First-principles data

We ran HSE06+D3 on Magnéli phase W10O29 and found that its spin moment of W is 0.00 μB.
We ran optB86b-vdW on orthorhombic tungsten telluride and found that its spin moment of W is 0.00 μB.
When monoclinic tungsten(IV) chloride [C2/m] is calculated with r2SCAN+U+rVV10, the spin moment of W is 1.21 μB.